DFT results

Q: What does PBEsol give for Sn3GeO8 [P2] (+1% strain applied along the [010] axis)?
A: The electron effective mass is 0.17 m_0.

Q: What does PBE give for In2GaAlN4 [P3m1] (+1% biaxial strain parallel to (0001))?
A: The electron effective mass is 0.10 m_0.

Task: estimate the r2SCAN+rVV10 result for ZrTi3O8 [C222].
Answer: electron effective mass 0.70 m_0

Task: estimate the r2SCAN result for TiO2 [P3_221] (under biaxial strain of +2.4% in the (0001) plane, other dimensions fixed) (remark: doubtful).
Answer: electron effective mass 1.19 m_0
As measured, unstrained TiO2 (anatase, I41/amd) has an electron mass of 1 m_e (approximate).